DFT results

orthorhombic Mn2C [Pnnm] / r²SCAN / magnetization M 1.77 μ_B/atom
trigonal Co5Al2Te3 [P3m1] / r²SCAN+rVV10 / formation enthalpy -0.15 eV atom⁻¹
tetragonal AgMgCdInTe4 [I-4] / HSE06 / computed band gap 1.56 eV
cubic Ru2CuSi [Fm-3m] / r²SCAN / formation enthalpy -0.22 eV atom⁻¹